Calculated properties

Compound	Symmetry	Theory	Bulk modulus [GPa]
Cd4SnS3Se2	#44	DFT (r2SCAN)	71